Calculated properties

harmonic transition-state theory on rev-vdW-DF2 run on the reaction HI* → H* + I* on Mo(110) precovered with 6.2 I per nm², 1.12 nm² cell (remark: this method missed its lab check on clean surfaces' barriers; any barrier to entering the layer is left out) finished: common logarithm of the reaction probability per surface collision from the gas phase at 300 °C, layer blocking not included = -0.4
DFT-r2SCAN run on S-doped wurtzite Zn0.67Mg0.33O (4.17% anion substitution), stress-free, one quasi-random Zn32Mg16O46S2 cell (remark: the same calculation in r2SCAN+rVV10 missed its lab check) finished: ε∞,⊥ = 3.73, εzz^∞ (z ∥ c) = 3.80
LAK + Boltzmann transport with a constant relaxation time run on tetragonal YGa6 (P4/nbm), r2SCAN structure (remark: the same calculation in r2SCAN missed its lab check on Hall coefficients for a constant mean free path; so anisotropic that a polycrystal's value can lie far from the mean) finished: ordinary low-field Hall coefficient RH for B ∥ a at 295 K (negative for electrons) = -3.47 ×10⁻¹⁰ m³/C, ordinary Hall resistivity per unit field ρH/B at 295 K for weak B along c (negative for electron-like conduction) = 0.244 ×10⁻¹⁰ m³/C, ordinary ⟨RH⟩ (295 K, B → 0, orientation average) = -2.23 ×10⁻¹⁰ m³/C
transition-state theory on ωB97M-V//r²SCAN+rVV10 run on amorphous Al2O3 with 7.2 OH per nm², reaction HCOOH → O2CH* + H* (by O-H scission), 1.11 nm² cell, gas at 10 Pa (remark: r2SCAN+rVV10 missed its lab check on sticking probabilities; includes a surface proton's move; one patch of a glass that a learned potential made; the product can fall back, so it assumes a further step that takes 1 s; the slab has a lower form; with estimated vibrations) finished: log10 of the net turnover frequency in s⁻¹ at 150 °C, neglecting competing reactions = 2.3, log10 of the net turnover frequency in s⁻¹ at 250 °C, neglecting competing reactions = 0.1, log10 of the net turnover frequency in s⁻¹ at 350 °C, neglecting competing reactions = -2.1, log10 of the net turnover frequency in s⁻¹ at 450 °C, neglecting competing reactions = -3.7
PBE0-D3(BJ)//ωB97X-D3(BJ) run on gaseous Ga(NH2)2, name: diamidogallium (remark: not checked against measurements) finished: VIE = 7.88 eV, adiabatic ionization energy = 6.62 eV, vertical first electron affinity = 0.94 eV, adiabatic EA = 1.35 eV, anion vertical detachment energy = 1.69 eV
DFT-PBEsol run on cubic Ag (Fm-3m), impurity-diffusion jump of one hafnium atom into a neighboring silver vacancy, 2.9 Å jump with fractional vector 0, 0.5, 0.5 (remark: not checked against measurements) finished: saddle-point energy relative to the initial state = 0.72 eV
r²SCAN with spin–orbit coupling + Boltzmann transport with a constant relaxation time run on LaNi2AsN (Cmcm), r2SCAN structure, axes a < c < b (remark: the same calculation in r2SCAN missed its lab check on Hall coefficients for a constant mean free path; a component's sign depends on the scattering that is assumed) finished: ordinary low-field Hall coefficient RH for B ∥ a at 295 K (negative for electrons) = 0.014 ×10⁻¹⁰ m³/C, initial slope dρ_H/dB of the ordinary Hall resistivity for B ∥ b at 295 K (negative if electron-like) = 1.13 ×10⁻¹⁰ m³/C, ordinary Hall resistivity per unit field ρH/B at 295 K for weak B along c (negative for electron-like conduction) = -2.46 ×10⁻¹⁰ m³/C, ordinary ⟨RH⟩ (295 K, B → 0, orientation average) = -0.439 ×10⁻¹⁰ m³/C
DD-r²SCAN + one-dimensional multiphonon theory with HSE06 coupling run on β-Si3N4, point defect Si_N, on the N site with 3 Si neighbours at a mean 1.74 Å, net spin 1 μB at charge 0 and 0 μB at charge -1, in a metastable form at charge 0 (remark: one charge is never the lowest (negative U); from an extrapolated curve; other routes probably dominate; depends on where the coupling is taken; such values missed their lab check badly, and real capture can be far faster) finished: hole capture cross section by direct multiphonon emission at room temperature for the defect in charge state -1 = 3.1e-23 cm²
PBE0-D3(BJ)//ωB97X-D3(BJ) run on the gas-phase dissociative electron attachment e⁻ + NH2I → NH2⁻ + I (remark: not checked against measurements) finished: 0 K thermochemical threshold energy = 1.26 eV
r²SCAN+rVV10 run on ZrO2, tetragonal, S.G. P42/nmc, cation sites 6.25% Al and 3.12% W, stress-free, one quasi-random Zr29Al2WO64 cell (remark: not checked against measurements; the tetragonal cell is distorted, and is tetragonal only on average) finished: tr(ε∞)/3 = 4.99
DFT-HSE06 run on Si, point defect Zn_Si, charge 0, spin 1, about C3v symmetry, nucleus: Si with 4 Si at 2.35 to 2.36 Å, 6.01 Å from the atom with the most spin, mean of 3 alike (remark: the ground state is unsure; sensitive to the k-mesh; the isotropic part lacks core polarization) finished: eigenvalue of A(²⁹Si) closest to zero = -2.00 MHz, intermediate-magnitude principal value of the ²⁹Si hyperfine tensor = -2.11 MHz, ²⁹Si HF tensor principal value Aii (largest in magnitude) = -7.23 MHz
r²SCAN+rVV10 run on wurtzite-type Al0.67Sc0.33N with yttrium substituted on 2.08% of the cation sites, stress-free, one quasi-random Al31Sc16YN48 cell, single domain (remark: this method missed its lab check) finished: piezoelectric strain coefficient d33 = 24.1 pm/V, piezoelectric strain coefficient d31 = -8.8 pm/V, piezoelectric strain coefficient d15 = -2.5 pm/V, d33,f piezo coefficient of a clamped thin film (c-axis direction) = 12.55 pm/V